{"compound": "hydroxyl-covered monoclinic ZrO2(001) with a bridging OH density of 7.5 × 10¹⁴ cm⁻²", "system": "O atom (in C7H12HfNO; bonded to H and Hf, and to Zr of the surface) of the adsorbed product of the step O-Hf(C5H5)(NMe2)2* + H2O → O-Hf(C5H5)(NMe2)(OH)* + HNMe2 (earlier: HfCp(NMe2)3 binds at O-H and loses NMe2 as HNMe2), θ = 0.93 nm⁻²", "method": "r²SCAN+rVV10", "remark": "the product may have lower forms", "O–H bond length [Å]": 0.96, "O–Hf bond length [Å]": 2.07, "O(adsorbate)-Zr(surface) bond distance [Å]": 2.27, "height along the surface normal, measured from the adsorbate-free slab's topmost heavy atom [Å]": 0.8}
{"compound": "bare Ta(110)", "system": "C atom (in C2H5Al; bonded to 3 H and Al) of reacted AlMe2Cl (split into C2H5Al (on Ta), H (on Ta) and Cl (on Ta)), coverage 0.81 per nm²", "method": "RPBE ΔSCF on r²SCAN+rVV10 geometries", "remark": "not checked against measurements; other products may be lower; a charge-transfer final state, so the main line may lie higher", "ΔBE(C 1s) vs. C bonded to 3 H and Al in AlMe2Cl(g) (adsorbate-free surface work function added) [eV]": -1.60}
{"compound": "In diffusion along the coincidence interface of Cu(111) with β-Si3N4(0001)", "system": "matched at 9:1 surface cells, rotated by 0°, Si3N4 strained by -0.3% and -0.3%", "method": "GGA-PBEsol", "remark": "the same calculation in r2SCAN missed its lab check; an idealized interface", "migration energy of the In–vacancy pair on Cu sites along [-101] [eV]": 1.51, "migration energy of the In–vacancy pair on Cu sites along [1-21] [eV]": 1.51, "In interstitial/interstitialcy migration energy, [-101] direction [eV]": 2.08, "In interstitial/interstitialcy migration energy, [1-21] direction [eV]": 2.08}
{"compound": "short-circuited TiN(111)/HfO2(001)/TiN(111) capacitor with a polar Pca2_1 film and Ti-terminated electrodes", "system": "8 cation planes thick, rock-salt TiN strained to fit the film, abrupt single-domain model, polarization counted from cubic fluorite, with 1/2 O removed for each outermost cation at its top interface, polarized toward the top interface", "method": "TASK on r²SCAN+rVV10 geometries", "remark": "not checked against measurements; electrons in the film probably pin an interface's barrier", "n-type Schottky barrier shift at the top interface with respect to the stoichiometric case [eV]": -1.24}
{"compound": "OH-terminated α-cristobalite SiO2(101) bearing 4.9 single Si–OH groups per square nanometer", "system": "O atom (in C5H5O3Ru; bonded to O and C; one of 2 alike) of the adsorbed product of the step O-Ru(C5H5)* + O3 → O-Ru(C5H5O3)* (earlier: RuCp2 binds at O-H and loses Cp as CpH), θ = 0.61 nm⁻²", "method": "r²SCAN on r²SCAN+rVV10 geometries", "remark": "the product may have lower forms", "initial-state Bader charge of O (no core hole) [e]": -0.53, "Q_Bader of O (final state, incl. core-hole charge) [e]": -0.29, "change in adsorbate Bader electron population from the ground state to the core-hole state (overestimates electron transfer)": 0.14, "range of initial-state O 1s core-level shifts among like atoms (max − min) [eV]": 0.17}
{"compound": "Cu diffusion along the Σ7 (21-30)[0001] symmetric tilt grain boundary in hcp Ru", "method": "RPBE", "remark": "the same calculation in r2SCAN missed its lab check", "migration energy of the Cu–vacancy pair on Ru sites along [4-510] [eV]": 2.32, "Cu interstitial/interstitialcy migration energy, [0001] direction [eV]": 1.20}
{"compound": "silicon carbide (SiC)", "space_group": "F-43m", "system": "V_C at the perfect screw dislocation core, Burgers vector 1/2⟨110⟩, line along ⟨110⟩, core structure: glide set, reconstructed with a double period, one defect per 12.3 Å of line", "method": "HSE06 on r²SCAN geometries", "remark": "not checked against measurements", "equilibrium charge state q at the dislocation core for EF = E_VBM + Eg/2 [e]": 2, "lowest-formation-energy charge state in the bulk crystal, EF at midgap [e]": 2, "charge transition level ε(+2/+1) at the dislocation core, relative to the bulk VBM [eV]": 1.12, "charge transition level ε(+1/0) at the dislocation core, relative to the bulk VBM [eV]": 1.40, "charge transition level ε(0/-1) at the dislocation core, relative to the bulk VBM [eV]": 2.12, "charge transition level ε(+2/+1) in the bulk, relative to the VBM [eV]": 1.75}
{"compound": "aqueous-phase hydrolysis of the Ge-Si linkage by H3O⁺ in the GeH(OH)2-SiH3 cluster representing SiGe", "system": "with 3 extra water molecules treated explicitly, 1 mol L⁻¹ etchant, via a dissociative pathway", "method": "r²SCAN-D4/SMD//B3LYP-D4", "remark": "this method missed its lab check; the change with temperature is unreliable; probably too high, as the hydronium must stay beside the bond; ωB97M-V's barriers for Ge and SiGe are far above those from measured etch rates", "log10 k (Eyring, per bond, k in s⁻¹, 80 °C, 1 M etchant)": -16.4, "log10 k (Eyring, per bond, k in s⁻¹, 160 °C, 1 M etchant)": -12.7}
{"compound": "Al2O3 on In3GaZn2O8 (both amorphous)", "system": "O atom (bonded to 1 Zn at 1.95 Å and 2 In at 2.07 Å; 5.7 Å from the defect's centre; 6.8 Å into the amorphous In3GaZn2O8 from the interface) at an O vacancy (charge 0; 6.8 Å into the amorphous In3GaZn2O8 from the interface) in a stack", "method": "HSE06 ΔSCF", "remark": "atoms' shifts narrowly missed their lab check; one small model of the interface; includes a wider rearrangement of the stack; atoms move off their sites", "O 1s binding energy shift relative to the average inside the defect-free amorphous In3GaZn2O8 [eV]": -1.31}
{"compound": "substitutionally Al-doped MgZnO2 (Pmc21), Al_Zn on 3.12% of the Zn sites, 6.6×10²⁰ cm⁻³", "system": "neutral dopants arranged periodically in an ordered alloy, fixed undoped r2SCAN cell, without spin-orbit interaction", "method": "LAK on r²SCAN geometries", "remark": "not checked against measurements", "band velocity at the Fermi surface normalized to the undoped band's (corrected for the dopant array's band folding)": 1, "spectral weight retained by the unfolded band at EF [%]": 99, "Al-projected weight of the band at EF [%]": 0.5, "projected weight of the undoped band on the atom to be replaced, at the Fermi surface [%]": 1.0}
{"compound": "In-Zn-O in the amorphous phase (In:Zn at. ratio 2:1)", "system": "Zn atom (bonded to 4 O; 2.47 Å from the defect) (the lower in coupling of 2 such) at interstitial H (charge -1; as a hydroxyl; nearest metals Zn at 2.4 Å, Zn at 2.5 Å, Zn at 2.5 Å, Zn at 2.6 Å and In at 3.0 Å)", "method": "r²SCAN", "remark": "such values missed their lab check; a learned potential made the glass; it may ionize in a larger cell; metals trap two of the electrons, and in HSE06 such forms are almost never as stable as charge +1", "⁶⁷Zn NMR quadrupolar coupling parameter C_Q [MHz]": -10.4, "quadrupolar asymmetry": 0.28}
{"compound": "amorphous In-Ga-Zn oxide (In:Ga:Zn = 2:3:1)", "system": "Ga atom (bonded to 5 O at 1.84 to 2.31 Å), defect-free, quenched sample 8", "method": "r²SCAN with semicore states", "remark": "such values missed their lab check; a learned potential made the glass", "nuclear quadrupole coupling constant C_Q of ⁷¹Ga [MHz]": -12.9}